First-principles data

formula	symmetry	case	experiment	theory	remark	result
Ce<sub>2</sub>BiO<sub>2</sub>	I4/mmm, no. 139	-	-	DFT (PBEsol)	-	spin polarisation near the Fermi level 89.21 %; highest spin moment of any atom 0.536 Bohr magnetons
fcc Co	-	substitutional Mn impurity (Mn<sub>Co</sub>), 12.5% Mn doping	-	DFT (PBEsol)	-	spin polarisation near the Fermi level -26.26 %; cell spin magnetic moment 12.84 Bohr magnetons; highest spin moment of any atom 2.076 Bohr magnetons
MnCuInAl	P4mm	(110) surface, 8.4 Å film	-	DFT (PBE)	doubtful	spin polarisation near the Fermi level -39.96 %
AlCu<sub>3</sub>	-	(111)-oriented film, thickness ~8 Å, Fe replacing the outermost Al atoms	-	DFT (PBE)	-	spin polarisation near the Fermi level -39.75 %; highest spin moment of any atom 2.891 Bohr magnetons
awaruite (Ni<sub>3</sub>Fe)	-	(111) facet, 6.0-Å-thick slab	-	DFT (PBE)	doubtful	spin polarisation near the Fermi level -51.58 %
Fe<sub>2</sub>CoPd(110) surface	P4/mmm, no. 123	3.9-Å-thick slab	-	DFT (PBE)	doubtful	spin polarisation near the Fermi level -63.19 %
Au<sub>2</sub>CoSn	P4mm, no. 99	-	-	DFT (PBEsol)	-	spin polarisation near the Fermi level -39.44 %; highest spin moment of any atom 1.115 Bohr magnetons
Cu	-	(111)-oriented film, thickness ~10 Å, Ni replacing the outermost Cu atoms	-	DFT (PBE)	doubtful	spin polarisation near the Fermi level -52.37 %; highest spin moment of any atom 0.409 Bohr magnetons
Ba<sub>2</sub>Mn<sub>3</sub>As<sub>2</sub>O<sub>2</sub>	I-4m2, no. 119	-	-	DFT (PBEsol)	doubtful: the average over energy may be far from the value at the Fermi level itself, and can even change the other way	spin polarisation near the Fermi level -16.53 %
half-Heusler MnCoSb	-	-	-	DFT (PBE)	doubtful: the average over energy may be far from the value at the Fermi level itself, and can even change the other way	spin polarisation near the Fermi level 67.18 %
Mn<sub>2</sub>Fe<sub>3</sub>	-	(100)-oriented film, approx. thickness: 10 Å, orientation: {211} (parent cubic basis), substitution: Co for outermost Mn	-	DFT-LDA	-	spin polarisation near the Fermi level 2.99 %; highest spin moment of any atom 0.922 Bohr magnetons
Fe3Ni2	C2/m	(110) surface, 3.8 Å film	-	DFT (PBEsol)	doubtful	spin polarisation near the Fermi level -65.95 %
In<sub>2</sub>MnFeO<sub>6</sub>	P-6m2, no. 187	neutral O monovacancy (V<sub>O</sub>) (next to 3 Mn), supercell of 30 atoms	-	DFT (PBE)	-	spin polarisation near the Fermi level -48.71 %; cell spin magnetic moment 25.55 Bohr magnetons; highest spin moment of any atom 3.920 Bohr magnetons
Heusler Co2MnSi	Fm-3m	Hg substituting for Si, 1 in 8	-	DFT (PBEsol)	doubtful: the average over energy may be far from the value at the Fermi level itself, and can even change the other way	spin polarisation near the Fermi level 58.99 %
NiO	Fm-3m	(001) surface, 12.6 Å film	-	revPBE	not the ground state; doubtful	spin polarisation near the Fermi level -3.48 %
bcc Fe	Im-3m, no. 229	-	ordered moment 2.2 μB (for Fe, polarized neutron diffraction)	DFT-LDA	doubtful: the pseudopotential, basis or grid may have caused an error	spin polarisation near the Fermi level 16.49 %; highest spin moment of any atom 2.302 Bohr magnetons
full-Heusler Co<sub>2</sub>FeAl	-	Fe-site Mn (Mn<sub>Fe</sub>), 1 out of 8	-	DFT (PBE)	doubtful: the average over energy may be far from the value at the Fermi level itself, and can even change the other way	spin polarisation near the Fermi level 15.54 %
CoFe(11-20) surface	P-6m2, no. 187	5.0-Å-thick slab	-	r2SCAN meta-GGA	doubtful	spin polarisation near the Fermi level -54.14 %
FeI<sub>2</sub>	-	Fe-site Ga (Ga<sub>Fe</sub>) in a sheet, +0.5% in-plane biaxial strain, 14.3% Ga doping	-	PW91	not the ground state	spin polarisation near the Fermi level -86.86 %; cell spin magnetic moment 23.1 Bohr magnetons; highest spin moment of any atom 3.246 Bohr magnetons
NiAg(11-20) surface	P-6m2, no. 187	9.6-Å-thick slab	-	DFT (PBE)	doubtful	spin polarisation near the Fermi level -61.52 %
SbVSe4	P2/m	sheet, 1 layer	-	DFT (PBE)	doubtful	spin polarisation near the Fermi level 36.78 %
CrSn<sub>2</sub>	-	(0001)-oriented film, thickness ~7 Å, Mo replacing the outermost Cr atoms	-	DFT (PBE)	doubtful	spin polarisation near the Fermi level -17.51 %
VO	I4/mmm, no. 139	vanadium-site Ti (Ti<sub>V</sub>), 1 out of 16	-	DFT (PBE)	-	spin polarisation near the Fermi level -6.09 %; highest spin moment of any atom 2.202 Bohr magnetons
Mg6Cu16Si7-type Mn<sub>6</sub>Ni<sub>16</sub>Ge<sub>7</sub>	-	Ge-site Pb (Pb<sub>Ge</sub>) (site 1 of 2), 1 out of 7	-	vdW-DF2	doubtful: the average over energy may be far from the value at the Fermi level itself, and can even change the other way	spin polarisation near the Fermi level -15.07 %